Calculated properties

When Dy3Cu4Si4 (space group Immm) is calculated with r²SCAN, the plasma frequency is 3.18 eV, the rms band velocity at the Fermi level is 5.74 ×10⁵ m/s, the ρλ is 29.8 ×10⁻¹⁶ Ω m², the smallest intraband plasma frequency is 2.47 eV, the largest principal value of ω$_{p}$ is 3.91 eV and the resistivity scaling figure of merit ρλ for the best axis is 21.7 ×10⁻¹⁶ Ω m². When CeRh$_{3}$B$_{2}$ (space group P6/mmm) is calculated with r²SCAN, the plasma frequency is 4.39 eV, the rms band velocity at the Fermi level is 4.52 ×10⁵ m/s, the ρλ is 12.2 ×10⁻¹⁶ Ω m², the smallest intraband plasma frequency is 2.75 eV, the largest principal value of ω$_{p}$ is 6.53 eV and the resistivity scaling figure of merit ρλ for the best axis is 5.66 ×10⁻¹⁶ Ω m². We ran r²SCAN on Y$_{2}$Pt$_{3}$Si$_{2}$ (space group Pbam) and found that its plasma frequency is 2.42 eV, its rms band velocity at the Fermi level is 4.13 ×10⁵ m/s, its ρλ is 36.5 ×10⁻¹⁶ Ω m², its smallest intraband plasma frequency is 1.93 eV, its largest principal value of ω$_{p}$ is 3.01 eV and its resistivity scaling figure of merit ρλ for the best axis is 24.8 ×10⁻¹⁶ Ω m². We ran r²SCAN+rVV10 on La2Pt2Te (space group I4/mmm) and found that its plasma frequency is 2.74 eV, its rms band velocity at the Fermi level is 3.88 ×10⁵ m/s, its ρλ is 28.8 ×10⁻¹⁶ Ω m², its smallest intraband plasma frequency is 1.96 eV, its largest principal value of ω$_{p}$ is 3.05 eV and its resistivity scaling figure of merit ρλ for the best axis is 23.8 ×10⁻¹⁶ Ω m². When ScCl (scandium monochloride) (space group R$\bar{3}$m) is calculated with r²SCAN+rVV10, the plasma frequency is 1.30 eV, the rms band velocity at the Fermi level is 1.51 ×10⁵ m/s, the ρλ is 56.2 ×10⁻¹⁶ Ω m², the smallest intraband plasma frequency is 0.62 eV, the largest principal value of ω$_{p}$ is 1.53 eV and the resistivity scaling figure of merit ρλ for the best axis is 44.7 ×10⁻¹⁶ Ω m². When Ti$_{5}$IrGa$_{2}$ (space group I4/mmm) is calculated with r²SCAN, the plasma frequency is 2.37 eV, the rms band velocity at the Fermi level is 2.55 ×10⁵ m/s, the ρλ is 23.4 ×10⁻¹⁶ Ω m², the smallest intraband plasma frequency is 2.22 eV, the largest principal value of ω$_{p}$ is 2.45 eV and the resistivity scaling figure of merit ρλ for the best axis is 22.4 ×10⁻¹⁶ Ω m². When Rb$_{2}$KCu$_{2}$Cl$_{7}$ (space group I4/mmm) is calculated with r²SCAN+U+rVV10, the plasma frequency is 1.79 eV, the rms band velocity at the Fermi level is 4.56 ×10⁵ m/s, the ρλ is 73.7 ×10⁻¹⁶ Ω m², the smallest intraband plasma frequency is 0.03 eV, the largest principal value of ω$_{p}$ is 2.19 eV and the resistivity scaling figure of merit ρλ for the best axis is 49.1 ×10⁻¹⁶ Ω m². We ran r²SCAN on Ni7AlSi2 (space group I4/mmm) and found that its plasma frequency is 3.56 eV, its rms band velocity at the Fermi level is 3.99 ×10⁵ m/s, its ρλ is 16.6 ×10⁻¹⁶ Ω m², its smallest intraband plasma frequency is 3.35 eV, its largest principal value of ω$_{p}$ is 3.95 eV and its resistivity scaling figure of merit ρλ for the best axis is 12.7 ×10⁻¹⁶ Ω m². We ran r²SCAN on V$_{5}$Cr$_{4}$Ga (space group P4/mmm) and found that its plasma frequency is 3.26 eV, its rms band velocity at the Fermi level is 2.75 ×10⁵ m/s, its ρλ is 14.6 ×10⁻¹⁶ Ω m², its smallest intraband plasma frequency is 0.93 eV, its largest principal value of ω$_{p}$ is 3.93 eV and its resistivity scaling figure of merit ρλ for the best axis is 10.2 ×10⁻¹⁶ Ω m². When Ca$_{6}$Sn$_{2}$ON (space group Fm$\bar{3}$m) is calculated with r²SCAN, the plasma frequency is 2.93 eV, the rms band velocity at the Fermi level is 3.95 ×10⁵ m/s and the ρλ is 26.4 ×10⁻¹⁶ Ω m². When LaIn3Te4 (space group R-3m) is calculated with r²SCAN+rVV10, the plasma frequency is 1.56 eV, the rms band velocity at the Fermi level is 4.05 ×10⁵ m/s, the ρλ is 87.3 ×10⁻¹⁶ Ω m², the smallest intraband plasma frequency is 0.72 eV, the largest principal value of ω$_{p}$ is 1.85 eV and the resistivity scaling figure of merit ρλ for the best axis is 64.1 ×10⁻¹⁶ Ω m². When Sc2IrGe2 (space group C2/m) is calculated with r²SCAN, the plasma frequency is 2.94 eV, the rms band velocity at the Fermi level is 3.85 ×10⁵ m/s, the ρλ is 24.1 ×10⁻¹⁶ Ω m², the smallest intraband plasma frequency is 2.26 eV, the largest principal value of ω$_{p}$ is 3.66 eV and the resistivity scaling figure of merit ρλ for the best axis is 17.9 ×10⁻¹⁶ Ω m². When La2Ni3CuSb4 (space group P-4m2) is calculated with r²SCAN, the plasma frequency is 3.19 eV, the rms band velocity at the Fermi level is 5.00 ×10⁵ m/s, the ρλ is 26.0 ×10⁻¹⁶ Ω m², the smallest intraband plasma frequency is 2.78 eV, the largest principal value of ω$_{p}$ is 3.38 eV and the resistivity scaling figure of merit ρλ for the best axis is 22.8 ×10⁻¹⁶ Ω m². When SrCuTe2Se4 (space group I-42m) is calculated with r²SCAN+rVV10, the plasma frequency is 3.63 eV, the rms band velocity at the Fermi level is 5.47 ×10⁵ m/s, the ρλ is 22.0 ×10⁻¹⁶ Ω m², the smallest intraband plasma frequency is 2.26 eV, the largest principal value of ω$_{p}$ is 4.15 eV and the resistivity scaling figure of merit ρλ for the best axis is 17.2 ×10⁻¹⁶ Ω m². When MnFeCo$_{14}$ (space group Cmmm) is calculated with r²SCAN, the plasma frequency is 7.03 eV, the rms band velocity at the Fermi level is 5.06 ×10⁵ m/s, the ρλ is 6.58 ×10⁻¹⁶ Ω m², the smallest intraband plasma frequency is 6.53 eV, the largest principal value of ω$_{p}$ is 7.39 eV and the resistivity scaling figure of merit ρλ for the best axis is 5.48 ×10⁻¹⁶ Ω m². When CuAmBr$_{6}$ (space group C2/m) is calculated with r²SCAN+U+rVV10, the plasma frequency is 0.32 eV, the rms band velocity at the Fermi level is 0.91 ×10⁵ m/s, the ρλ is 493 ×10⁻¹⁶ Ω m², the smallest intraband plasma frequency is 0.17 eV, the largest principal value of ω$_{p}$ is 0.47 eV and the resistivity scaling figure of merit ρλ for the best axis is 249 ×10⁻¹⁶ Ω m². We ran r²SCAN on NbWRhIr (space group I$\bar{4}$m2) and found that its plasma frequency is 7.41 eV, its rms band velocity at the Fermi level is 6.86 ×10⁵ m/s, its ρλ is 6.68 ×10⁻¹⁶ Ω m², its smallest intraband plasma frequency is 6.69 eV, its largest principal value of ω$_{p}$ is 7.75 eV and its resistivity scaling figure of merit ρλ for the best axis is 5.91 ×10⁻¹⁶ Ω m². We ran r²SCAN on Y$_{2}$Ga$_{3}$Ge (space group Pmm2) and found that its plasma frequency is 4.05 eV, its rms band velocity at the Fermi level is 6.62 ×10⁵ m/s, its ρλ is 20.8 ×10⁻¹⁶ Ω m², its smallest intraband plasma frequency is 3.56 eV, its largest principal value of ω$_{p}$ is 4.44 eV and its resistivity scaling figure of merit ρλ for the best axis is 17.7 ×10⁻¹⁶ Ω m². When Y$_{5}$Mg$_{4}$Pd$_{2}$ (space group Pbam) is calculated with r²SCAN, the plasma frequency is 2.24 eV, the rms band velocity at the Fermi level is 2.30 ×10⁵ m/s, the ρλ is 24.7 ×10⁻¹⁶ Ω m², the smallest intraband plasma frequency is 2.00 eV, the largest principal value of ω$_{p}$ is 2.64 eV and the resistivity scaling figure of merit ρλ for the best axis is 20.8 ×10⁻¹⁶ Ω m². We ran r²SCAN+rVV10 on BaAu$_{2}$Bi$_{2}$ (space group P4/nmm) and found that its plasma frequency is 4.11 eV, its rms band velocity at the Fermi level is 6.78 ×10⁵ m/s, its ρλ is 21.7 ×10⁻¹⁶ Ω m², its smallest intraband plasma frequency is 2.27 eV, its largest principal value of ω$_{p}$ is 4.76 eV and its resistivity scaling figure of merit ρλ for the best axis is 16.7 ×10⁻¹⁶ Ω m². We ran r²SCAN on V$_{3}$PtN (space group Pmmm) and found that its plasma frequency is 2.79 eV, its rms band velocity at the Fermi level is 2.75 ×10⁵ m/s, its ρλ is 18.6 ×10⁻¹⁶ Ω m², its smallest intraband plasma frequency is 2.61 eV, its largest principal value of ω$_{p}$ is 2.93 eV and its resistivity scaling figure of merit ρλ for the best axis is 16.0 ×10⁻¹⁶ Ω m². We ran r²SCAN on YSc$_{2}$S$_{2}$ (space group R$\bar{3}$m) and found that its plasma frequency is 2.60 eV, its rms band velocity at the Fermi level is 2.56 ×10⁵ m/s, its ρλ is 22.9 ×10⁻¹⁶ Ω m², its smallest intraband plasma frequency is 2.52 eV, its largest principal value of ω$_{p}$ is 2.74 eV and its resistivity scaling figure of merit ρλ for the best axis is 21.9 ×10⁻¹⁶ Ω m². When MnCuAu$_{4}$ (space group C2/m) is calculated with r²SCAN, the plasma frequency is 5.79 eV, the rms band velocity at the Fermi level is 7.85 ×10⁵ m/s, the ρλ is 12.3 ×10⁻¹⁶ Ω m², the smallest intraband plasma frequency is 5.06 eV, the largest principal value of ω$_{p}$ is 6.43 eV and the resistivity scaling figure of merit ρλ for the best axis is 10.5 ×10⁻¹⁶ Ω m². When Ti$_{5}$Bi (space group P$\bar{6}$2m) is calculated with r²SCAN, the plasma frequency is 2.46 eV, the rms band velocity at the Fermi level is 2.12 ×10⁵ m/s, the ρλ is 19.5 ×10⁻¹⁶ Ω m², the smallest intraband plasma frequency is 2.08 eV, the largest principal value of ω$_{p}$ is 3.09 eV and the resistivity scaling figure of merit ρλ for the best axis is 11.9 ×10⁻¹⁶ Ω m². When C15 ytterbium dialuminide is calculated with r²SCAN, the plasma frequency is 4.45 eV, the rms band velocity at the Fermi level is 4.41 ×10⁵ m/s and the ρλ is 11.4 ×10⁻¹⁶ Ω m². We ran r²SCAN on Sc4IrPd2 (space group R-3m) and found that its plasma frequency is 3.45 eV, its rms band velocity at the Fermi level is 4.94 ×10⁵ m/s, its ρλ is 20.9 ×10⁻¹⁶ Ω m², its smallest intraband plasma frequency is 3.24 eV, its largest principal value of ω$_{p}$ is 3.56 eV and its resistivity scaling figure of merit ρλ for the best axis is 19.7 ×10⁻¹⁶ Ω m². We ran r²SCAN on BaSr$_{2}$Pd$_{2}$ (space group P4/mbm) and found that its plasma frequency is 1.92 eV, its rms band velocity at the Fermi level is 4.25 ×10⁵ m/s, its ρλ is 59.2 ×10⁻¹⁶ Ω m², its smallest intraband plasma frequency is 1.67 eV, its largest principal value of ω$_{p}$ is 2.35 eV and its resistivity scaling figure of merit ρλ for the best axis is 42.4 ×10⁻¹⁶ Ω m². We ran r²SCAN on Pt2PdIn (space group P4/mmm) and found that its plasma frequency is 4.83 eV, its rms band velocity at the Fermi level is 4.08 ×10⁵ m/s, its ρλ is 9.75 ×10⁻¹⁶ Ω m², its smallest intraband plasma frequency is 4.49 eV, its largest principal value of ω$_{p}$ is 4.99 eV and its resistivity scaling figure of merit ρλ for the best axis is 9.39 ×10⁻¹⁶ Ω m². We ran r²SCAN on ScPd$_{5}$Zn$_{4}$ (space group P4/mmm) and found that its plasma frequency is 5.42 eV, its rms band velocity at the Fermi level is 7.66 ×10⁵ m/s, its ρλ is 13.3 ×10⁻¹⁶ Ω m², its smallest intraband plasma frequency is 3.69 eV, its largest principal value of ω$_{p}$ is 6.10 eV and its resistivity scaling figure of merit ρλ for the best axis is 10.7 ×10⁻¹⁶ Ω m². We ran r²SCAN on WMo$_{8}$ (space group I4/mmm) and found that its plasma frequency is 7.94 eV, its rms band velocity at the Fermi level is 8.59 ×10⁵ m/s, its ρλ is 7.09 ×10⁻¹⁶ Ω m², its smallest intraband plasma frequency is 7.86 eV, its largest principal value of ω$_{p}$ is 8.12 eV and its resistivity scaling figure of merit ρλ for the best axis is 6.84 ×10⁻¹⁶ Ω m². We ran r²SCAN on Sr2Pt2Ge (space group C2/c) and found that its plasma frequency is 2.76 eV, its rms band velocity at the Fermi level is 3.84 ×10⁵ m/s, its ρλ is 27.0 ×10⁻¹⁶ Ω m², its smallest intraband plasma frequency is 1.85 eV, its largest principal value of ω$_{p}$ is 3.96 eV and its resistivity scaling figure of merit ρλ for the best axis is 14.4 ×10⁻¹⁶ Ω m². We ran r²SCAN on Ti8CoNi3 (space group P4/mmm) and found that its plasma frequency is 3.85 eV, its rms band velocity at the Fermi level is 3.46 ×10⁵ m/s, its ρλ is 12.0 ×10⁻¹⁶ Ω m², its smallest intraband plasma frequency is 1.91 eV, its largest principal value of ω$_{p}$ is 4.51 eV and its resistivity scaling figure of merit ρλ for the best axis is 8.80 ×10⁻¹⁶ Ω m².